NiO in Fm-3m, (100) surface / the study of adsorption in HSE06 (starting from r2SCAN's structures) / adsorption energy of H2O by HSE06 -0.42 eV / adsorption energy of NH3 by HSE06 -0.56 eV / adsorption energy of H2O less that of NH3 by HSE06 0.13 eV
ilmenite-type CuVO3 in R-3, (0001) surface, slab: large / the study of adsorption in HSE06 (starting from r2SCAN's structures) / adsorption energy of H2O by HSE06 -0.58 eV / adsorption energy of NH3 by HSE06 -0.97 eV / adsorption energy of H2O less that of NH3 by HSE06 0.39 eV
Ru4ZnP2 in Pnma, (100) surface, slab: large / the study of adsorption in HSE06 (starting from r2SCAN's structures) / adsorption energy of H2O by HSE06 -0.20 eV / adsorption energy of NH3 by HSE06 -1.05 eV / adsorption energy of H2O less that of NH3 by HSE06 0.853 eV
calcite-type GaBO3 in R-3c, rhombohedral, (10-14) surface, slab: large / the study of adsorption in HSE06 (starting from r2SCAN's structures) / adsorption energy of H2O by HSE06 -1.04 eV / adsorption energy of NH3 by HSE06 -1.33 eV / adsorption energy of H2O less that of NH3 by HSE06 0.29 eV